When a Ti atom (in C6H18N3Ti; bonded to 3 N, and to Ge of the surface) of the adsorbed product of the step Ti(NMe2)4 → Ti(NMe2)3* + NMe2* on bare Ge(100) slab with p(2×2) dimer buckling (coverage = 0.78/nm2) is calculated with r2SCAN+rVV10 (remark: the product may have lower forms), the shortest Ti–N bond length is 1.87 angstrom, the maximum bond distance r_max(Ti–N) is 2.14 angstrom, the d(Ti–Ge_surf) is 2.59 angstrom and the z − z(top heavy atom of the adsorbate-free surface) is 1.4 angstrom. We ran r2SCAN+rVV10 on a surface Ti atom (bonded to 5 N, and to Si of the adsorbate; level with the adsorbate-free surface's top heavy atom) beside intact adsorbed SiH3 on bare TiN(100) surface (coverage = 0.86/nm2) and found that its shortest Ti–N bond length is 2.12 angstrom, its maximum bond distance r_max(Ti–N) is 2.15 angstrom and its r(Ti_surf–Si_ads) is 2.64 angstrom. We ran r2SCAN+rVV10 on a Ti atom (in C4H12N2Ti; bonded to 2 N, and to 4 Cu of the surface) of the adsorbed product of the step Ti(NMe2)3* → Ti(NMe2)2* + NMe2* (earlier: Ti(NMe2)4 dissociates at its bond to NMe2) on bare Cu(111) (coverage 1.14 per nm²) (remark: the product may have lower forms) and found that its shortest Ti–N bond length is 1.87 angstrom, its maximum bond distance r_max(Ti–N) is 1.92 angstrom, its smallest r(Ti–Cu) to a substrate atom is 2.46 angstrom, its longest adsorbate–surface Ti–Cu bond is 3.09 angstrom and its z − z(top heavy atom of the adsorbate-free surface) is 2.1 angstrom.